DFT results

1. gaseous Mo(PF3)3⁺, doublet, cation of: tris(trifluorophosphine)molybdenum: B2GP-PLYP-D3(BJ)//ωB97X-D3(BJ) electronic energy of the quartet relative to the doublet 0.36 eV
2. gaseous IrOBr3⁻, doublet, anion of: tribromooxoiridium: ωB97M-V//ωB97X-D3(BJ) electronic energy of the quartet relative to the doublet 0.15 eV
3. gaseous RhMeCl2⁺, doublet, cation of: dichloro(methyl)rhodium: ωB97M-V//ωB97X-D3(BJ) (remark: a ground state's spin is unsure) electronic energy of the quartet relative to the doublet 0.08 eV
4. gaseous TaOBr⁻, doublet, anion of: bromooxotantalum: r2SCAN-D4//ωB97X-D3(BJ) electronic energy of the quartet relative to the doublet 0.20 eV
5. gaseous Ta(O)H⁺, doublet, cation of: hydridooxotantalum: B2GP-PLYP-D3(BJ)//ωB97X-D3(BJ) (remark: a ground state's spin is unsure) electronic energy of the quartet relative to the doublet 0.52 eV
6. gaseous Mo(NMe2)4⁻, doublet, anion of: tetrakis(dimethylamido)molybdenum: B2GP-PLYP-D3(BJ)//ωB97X-D3(BJ) (remark: the ion is at best metastable) electronic energy of the quartet relative to the doublet 0.23 eV
7. gaseous Fe(CO)3⁻, doublet, anion of: tricarbonyliron: B2GP-PLYP-D3(BJ)//ωB97X-D3(BJ) (remark: a ground state's spin is unsure; spin-contaminated) electronic energy of the quartet relative to the doublet -0.21 eV
8. gaseous Rh(O)H⁻, doublet, anion of: hydridooxorhodium: B2GP-PLYP-D3(BJ)//ωB97X-D3(BJ) (remark: a ground state's spin is unsure) electronic energy of the quartet relative to the doublet 0.28 eV
9. gaseous MoH2F2⁺, doublet, rearranged, cation of: difluorodihydridomolybdenum: r2SCAN-D4//ωB97X-D3(BJ) electronic energy of the quartet relative to the doublet 0.13 eV
10. gaseous ZrClBr⁻, doublet, anion of: bromochlorozirconium: B2GP-PLYP-D3(BJ)//ωB97X-D3(BJ) (remark: a ground state's spin is unsure) electronic energy of the quartet relative to the doublet 0.31 eV
11. gaseous WO2⁻, doublet, anion of: tungsten dioxide: r2SCAN-D4//ωB97X-D3(BJ) electronic energy of the quartet relative to the doublet 0.18 eV
12. gaseous MoOCl(OH)⁻, doublet, anion of: chloro(hydroxo)oxomolybdenum: ωB97M-V//ωB97X-D3(BJ) electronic energy of the quartet relative to the doublet 0.37 eV
13. gaseous TiF(OH)⁻, doublet, anion of: fluoro(hydroxo)titanium: B2GP-PLYP-D3(BJ)//ωB97X-D3(BJ) (remark: spin-contaminated) electronic energy of the quartet relative to the doublet 0.46 eV
14. gaseous PtO2⁺, doublet, cation of: platinum dioxide: r2SCAN-D4//ωB97X-D3(BJ) electronic energy of the quartet relative to the doublet 0.34 eV
15. gaseous Zr(NEt2)2⁻, doublet, anion of: bis(diethylamido)zirconium: PBE0-D3(BJ)//ωB97X-D3(BJ) electronic energy of the quartet relative to the doublet 0.26 eV
16. gaseous W(PF3)⁻, doublet, anion of: (trifluorophosphine)tungsten: ωB97M-V//ωB97X-D3(BJ) (remark: a ground state's spin is unsure) electronic energy of the quartet relative to the doublet 0.03 eV
17. gaseous RuO2I2⁻, doublet, anion of: diiododioxoruthenium: r2SCAN-D4//ωB97X-D3(BJ) electronic energy of the quartet relative to the doublet 0.14 eV
18. gaseous WHF3⁻, doublet, anion of: trifluorohydridotungsten: B2GP-PLYP-D3(BJ)//ωB97X-D3(BJ) (remark: a ground state's spin is unsure) electronic energy of the quartet relative to the doublet 0.16 eV
19. gaseous Co(allyl)(CO)⁺, doublet, cation of: (allyl)(carbonyl)cobalt: B2GP-PLYP-D3(BJ)//ωB97X-D3(BJ) electronic energy of the quartet relative to the doublet 0.23 eV
20. gaseous Mo(C2H4)(CO)2⁻, doublet, anion of: dicarbonyl(ethylene)molybdenum: PBE0-D3(BJ)//ωB97X-D3(BJ) electronic energy of the quartet relative to the doublet 0.27 eV
21. gaseous W(O)H2⁻, doublet, anion of: dihydridooxotungsten: ωB97M-V//ωB97X-D3(BJ) (remark: a ground state's spin is unsure) electronic energy of the quartet relative to the doublet 0.10 eV
22. gaseous WCpH⁻, doublet, anion of: (cyclopentadienyl)hydridotungsten: B2GP-PLYP-D3(BJ)//ωB97X-D3(BJ) electronic energy of the quartet relative to the doublet 0.42 eV
23. gaseous Mo(C2H4)(CO)3⁺, doublet, cation of: tricarbonyl(ethylene)molybdenum: r2SCAN-D4//ωB97X-D3(BJ) electronic energy of the quartet relative to the doublet 0.48 eV
24. gaseous FeBr2(CO)4⁺, doublet, cation of: dibromotetracarbonyliron: r2SCAN-D4//ωB97X-D3(BJ) electronic energy of the quartet relative to the doublet 0.98 eV
25. gaseous MoCpH(CO)2⁺, doublet, cation of: dicarbonyl(cyclopentadienyl)hydridomolybdenum: B2GP-PLYP-D3(BJ)//ωB97X-D3(BJ) electronic energy of the quartet relative to the doublet 0.52 eV
26. gaseous RuOF2⁻, doublet, anion of: difluorooxoruthenium: ωB97M-V//ωB97X-D3(BJ) electronic energy of the quartet relative to the doublet 0.30 eV
27. gaseous NiCl2(OH2)⁺, doublet, cation of: aquadichloronickel: ωB97M-V//ωB97X-D3(BJ) (remark: spin-contaminated) electronic energy of the quartet relative to the doublet 0.23 eV
28. gaseous W(CO)3⁺, doublet, cation of: tricarbonyltungsten: PBE0-D3(BJ)//ωB97X-D3(BJ) electronic energy of the quartet relative to the doublet 0.34 eV
29. gaseous Co(C2H4), name: (ethylene)cobalt: r2SCAN-D4//ωB97X-D3(BJ) (remark: a ground state's spin is unsure) electronic energy of the quartet relative to the doublet 0.06 eV
30. gaseous PtOCl2⁻, doublet, anion of: dichlorooxoplatinum: B2GP-PLYP-D3(BJ)//ωB97X-D3(BJ) electronic energy of the quartet relative to the doublet 0.10 eV
31. gaseous IrF(CO)⁺, doublet, cation of: carbonylfluoroiridium: r2SCAN-D4//ωB97X-D3(BJ) electronic energy of the quartet relative to the doublet 0.31 eV
32. gaseous Ta(NMe2)3⁻, doublet, anion of: tris(dimethylamido)tantalum: r2SCAN-D4//ωB97X-D3(BJ) (remark: the ion is at best metastable) electronic energy of the quartet relative to the doublet 0.31 eV